Calculations on cubic ordered Sc0.25Al0.75N (space group Pm-3m) with GGA-PBEsol (remark: doubtful) yield an energy of mixing ΔE_mix (reference states: ScN and AlN, both in space group Fm-3m) of 165.7 meV/atom.
With GGA-PBE, we obtain for cubic ordered Sc0.75Al0.25N (space group Pm-3m) (remark: doubtful: it includes the strain energy of another functional's geometry) an energy of mixing ΔE_mix (reference states: ScN and AlN, both in space group Fm-3m) of 123.0 meV/atom.